Simulation summary

Formula & System & Functional & Remark & Stable charge state in the p-type limit (E$_{F}$ at the top of the 4H-SiC valence band) [e] & q(E$_{F}$ = E$_{C}$), 4H-SiC [e] \\
\hline
interstitial oxygen close to the interface of SiO$_{2}$ with the (1$\bar{1}$00) face of 4H-SiC & d = 4.7 Å into a-SiO$_{2}$ (interface 2), coordination 1 O + 1 Si for charge 0 and 2 Si for charge -2 & TASK & one site in one model; shallow levels aren't counted & 0.00 & -2 \\